Formula; Symmetry; Case; Method; Remark; Indium-115 quadrupole coupling constant eQV_zz/h [MHz]; Local spin population from Voronoi analysis [electrons]
InGaZnO4 (IGZO); P2/m; N_O–V_In pair, Ga and Zn ordered in rows, charge +1, spin 1/2, on the In site with 6 O at a mean 2.19 Å and the O site with 1 Ga and 3 In at a mean 2.15 Å, about C1 symmetry, nucleus: In with 6 O at 2.08 to 2.44 Å, 3.32 Å from the atom with the most spin; DD-PBE0 on HSE06 geometries; -; 270; 0.009
c-indium oxide; -; Zn_In–Zr_In pair, charge +1, spin 1/2, on the In site with 6 O at a mean 2.19 Å and the In site with 6 O at a mean 2.19 Å, about C1 symmetry, nucleus: In with 6 O at 2.14 to 2.27 Å, 2.27 Å from the atom with the most spin; DD-PBE0 on HSE06 geometries; -; 171; -0.005
monoclinic hafnium oxide; -; In_Hf–Nb_Hf pair, charge +1, spin 1/2, about C1 symmetry, nucleus: In with 7 O at 2.09 to 2.34 Å, part of the defect, 2.21 Å from the atom with the most spin; DD-PBE0 on HSE06 geometries; -; 108; -0.004
beta-gallium oxide; C2/m; Fe_Ga–In_Ga pair, charge +1, spin 2, on the Ga site with 6 O at a mean 2.00 Å and the Ga site with 6 O at a mean 2.00 Å, about C1 symmetry, nucleus: In with 6 O at 2.06 to 2.21 Å, part of the defect, 3.12 Å from the atom with the most spin; DD-PBE0 on HSE06 geometries; the ground state is unsure; 168; 0.004